First-principles data

CH$_3$CHCHCH$_2$(ads) → CH$_2$CHCHCH$_2$(ads) + H(ads) on the Mo(110) surface by harmonic transition-state theory on optB88-vdW//rev-vdW-DF2 (remark: the same calculation in rev-vdW-DF2 missed its lab check on barriers) -> log10(k$_f$/s⁻¹) at 200 °C 10.4, log10(k$_f$/s⁻¹) at 300 °C 10.9, log10(k$_f$/s⁻¹) at 400 °C 11.3, log10 of the backward rate constant in site⁻¹ s⁻¹ at 300 °C and unit coverages 5.9
the reaction Ru(CO)4* + O* → Ru(CO)3* + CO2* on Ru(0001) by harmonic transition-state theory on r²SCAN+rVV10//rev-vdW-DF2 (remark: the same calculation in rev-vdW-DF2 missed its lab check on barriers; only an estimate, as no saddle converged) -> log10 of the forward rate constant in s⁻¹ at 200 °C, per site at unit coverages -6.2, log10 of the forward rate constant in s⁻¹ at 300 °C, per site at unit coverages -2.7, log10 of the forward rate constant in s⁻¹ at 400 °C, per site at unit coverages -0.2, log10 of the backward rate constant in site⁻¹ s⁻¹ at 300 °C and unit coverages 6.1